In$_5$NP$_2$As$_2$ (space group R3m), under 1 GPa; r2SCAN; calculated electronic band gap: 0.0 eV
Sr$_4$BiTe$_2$Br (space group I4/mmm); PET-OMat-S (machine-learned potential); atomic volume: 38 A^3/atom
Mo3Rh2Cu3 (space group Amm2); PBEsol; ΔE$_f$: 0.2 eV atom⁻¹
BeZn$_3$Se$_2$Te$_2$ (space group Pmm2); SCAN; calculated electronic band gap: 1.7 eV
BaRaPd$_2$O$_6$ (space group P3m1); r²SCAN+D3(BJ); static ε$_r$: 15
Ba4PbO5 (space group I4), +3% biaxial strain in the (001) plane, other dimensions held; HISS+SOC; calculated electronic band gap: 4.0 eV
RbKAuAs (space group P2$_1$/m); PBEsol (remark: doubtful); direction-averaged optical dielectric constant: 7.308; long-wavelength refractive index n$_∞$ averaged over polarisation directions: 2.703
CaPtP (space group P6$_3$/mmc); LDA; ΔE$_f$: -1.2 eV atom⁻¹
AuCu$_4$In (space group F-43m); SevenNet-0 (machine-learned potential) (remark: without LO-TO splitting); highest-frequency Γ mode without LO–TO splitting: 295 cm-1
SrYPt$_2$Zn$_2$ (space group P-3m1); LDA (remark: doubtful); density of electronic states g(E) within roughly 0.2 eV on either side of the Fermi level: 0.543 states/eV per atom
InAsO$_4$ (indium arsenate) (space group I4$_1$/a); PBEsol (remark: without LO-TO splitting); highest-frequency Γ mode without LO–TO splitting: 777 cm-1
In$_2$Al$_3$P$_2$Sb$_3$ (space group R3m), under 0.5 GPa; CAM-B3LYP; calculated smallest valence-to-conduction band gap at the same k-point: 2.942 eV